Within r²SCAN+rVV10, the reaction O-TiBr3* + H2O → O-TiBr2(OH)* + HBr (co-reactant's ligand exchange; following O-H* + TiBr4 → O-TiBr3* + HBr; the grafted Ti is bonded to one O of the surface) on (101) face of α-cristobalite (SiO₂) bearing 4.9 single silanols (≡Si–OH) per square nanometre (1.63 nm² supercell) (remark: so low a frequency is only rough) is found to have a lower bound on the magnitude of the unstable-mode frequency at the transition state of 72 cm^-1.